First-principles data

clean Si(001)-2×1, strained by +1.5% in its plane, neutral As atom on Si's site, 2.44 nm² cell by r2SCAN+rVV10 (remark: a carrier lies partly on the slab's underside; the reference's carrier lies at the surface, so it depends on that one's depth) → Hirshfeld charge of the As atom (in the sixth atomic layer) 0.03 e, Hirshfeld charge of the As atom (in the ninth atomic layer) 0.03 e